Simulation summary

rev-vdW-DF2 predicts that an ordered monolayer of the alcohol C4H10O (R-OH → RO* + ½ H2, R = butyl) on unmodified platinum (111) (molecular coverage 5 nm⁻², 1 per periodic cell) has a number of tail bonds in the gauche conformation of 0 per cell, an average number of bonds to the surface of 1 per molecule and a length of the bond between the molecule's oxygen atom and the surface platinum atom of 2.03 Å.